First-principles data

When WNbSiC3 (P3m1) (biaxial ε_∥ = +0.8%, (10-10) plane) is calculated with PET-OMat-S (machine-learned potential) (remark: without LO-TO splitting), the ω_max(Γ) is 704 cm^-1.
We ran DFT (PBEsol) on InCu4Ca (F-43m) (remark: without LO-TO splitting) and found that its ω_max(Γ) is 257 cm^-1.
We ran MACE-MPA-0 (machine-learned potential) on V6Mo (R-3) (+1.5% biaxial strain in the (0001) plane) (remark: without LO-TO splitting) and found that its ω_max(Γ) is 244 cm^-1.
When ScGaAl (Pmma) is calculated with HSE06 hybrid DFT (remark: without LO-TO splitting), the ω_max(Γ) is 421 cm^-1.
When RuV5 (Cmmm) (biaxial ε_∥ = -1.5%, (100) plane) is calculated with DFT (PBEsol) (remark: without LO-TO splitting), the ω_max(Γ) is 321 cm^-1.
We ran r2SCAN meta-GGA on fluorite-type purple plague (remark: without LO-TO splitting) and found that its ω_max(Γ) is 264 cm^-1.
We ran WC on Cu4HgHf (F-43m) (remark: without LO-TO splitting) and found that its ω_max(Γ) is 362 cm^-1.
When SiGe4C (P3m1) (at a pressure of 3 GPa) is calculated with GFN1-xTB (tight binding) (remark: without LO-TO splitting), the ω_max(Γ) is 541 cm^-1.
When AgInAu2Sn2 (R3m) is calculated with MACE-MPA-0 (machine-learned potential) (remark: without LO-TO splitting), the ω_max(Γ) is 130 cm^-1.
We ran r2SCAN meta-GGA on Fe2AgIO6 (R3) (remark: without LO-TO splitting) and found that its ω_max(Γ) is 672 cm^-1.
When Al2ScSi (I-4m2) is calculated with MACE-MPA-0 (machine-learned potential) (remark: without LO-TO splitting), the ω_max(Γ) is 332 cm^-1.
When AlGa4N4P (R3m) is calculated with PET-OMAD-S (machine-learned potential) (remark: without LO-TO splitting), the ω_max(Γ) is 671 cm^-1.
We ran GFN1-xTB (tight binding) on Ga3BAs4 (P-4m2) (remark: without LO-TO splitting) and found that its ω_max(Γ) is 515 cm^-1.
When Ga2SiS (I-42d) (-1% uniaxial strain along [100]) is calculated with r2SCAN+D4 (remark: without LO-TO splitting), the ω_max(Γ) is 419 cm^-1.
When sulfur trioxide (SO3) (P21/c) (biaxially strained by +2.25% in the (001) plane, cell otherwise fixed) is calculated with r2SCAN+D3(BJ) (remark: without LO-TO splitting), the ω_max(Γ) is 1525 cm^-1.
We ran r2SCAN meta-GGA on In4N2PAs (P-42m) (remark: without LO-TO splitting) and found that its ω_max(Γ) is 449 cm^-1.
When SrCa3Ge4 (Cm) (+1% uniaxial strain along [100]) is calculated with DFT (PBEsol) (remark: without LO-TO splitting), the ω_max(Γ) is 214 cm^-1.
When LuY2Mg3 (P4/mmm) is calculated with HSE06 hybrid DFT (remark: without LO-TO splitting), the ω_max(Γ) is 227 cm^-1.
We ran PET-OMat-S (machine-learned potential) on Al4In2AsSb5 (P3m1) (with the lattice vectors of Ga2Al4AsSb5) (remark: without LO-TO splitting) and found that its ω_max(Γ) is 361 cm^-1.
We ran SevenNet-0 (machine-learned potential) on B4N2AsP (Pm) (remark: doubtful: it relaxed to a cell whose proportions differ from the given one's by over 8%; without LO-TO splitting) and found that its ω_max(Γ) is 1064 cm^-1.
We ran MACE-MPA-0 (machine-learned potential) on AuSr2O2I (R-3m) (remark: without LO-TO splitting) and found that its ω_max(Γ) is 507 cm^-1.
When TlSe-type InGaTe2 (I4/mcm) (-2% biaxial strain in the (110) plane) is calculated with DFT (PBEsol) (remark: without LO-TO splitting), the ω_max(Γ) is 223 cm^-1.
When 15R-silicon carbide (at a pressure of 10 GPa) is calculated with r2SCAN meta-GGA (remark: without LO-TO splitting), the ω_max(Γ) is 987 cm^-1. In the lab, SiC (15R, R3m) at ambient pressure shows a highest zone-centre phonon of 965 cm⁻¹ (Raman).
When LuHBr2 (P63/mmc) is calculated with PET-OMAD-S+D3(BJ) (machine-learned potential) (remark: without LO-TO splitting), the ω_max(Γ) is 1195 cm^-1.
We ran PET-OMAD-S (machine-learned potential) on V4As2CN (P-3m1) (remark: without LO-TO splitting) and found that its ω_max(Γ) is 666 cm^-1.
We ran DFT (PBEsol) on Al4N3P (Pm) (remark: without LO-TO splitting) and found that its ω_max(Γ) is 710 cm^-1.
We ran r2SCAN meta-GGA on Ga2ScLa (P4/mmm) (+1% [001] uniaxial strain) (remark: without LO-TO splitting) and found that its ω_max(Γ) is 200 cm^-1.
We ran DFT (PBEsol) on IrBa2O4 (I4/mmm) (biaxial ε_∥ = +0.5%, (110) plane) (remark: without LO-TO splitting) and found that its ω_max(Γ) is 591 cm^-1.
When Ag2RbKO4 (Amm2) is calculated with r2SCAN meta-GGA (remark: without LO-TO splitting), the ω_max(Γ) is 595 cm^-1.
We ran HSE06 hybrid DFT on TaNb5S6 (P-31m) (+1% biaxial strain in the (0001) plane) (remark: without LO-TO splitting) and found that its ω_max(Γ) is 390 cm^-1.
When H2AlI5 (P1) is calculated with rVV10 (remark: without LO-TO splitting), the ω_max(Γ) is 1905 cm^-1.
We ran DFT (PBEsol) on Ag2Zn (I4/mmm) (-1.2% biaxial strain in the (100) plane) (remark: without LO-TO splitting) and found that its ω_max(Γ) is 178 cm^-1.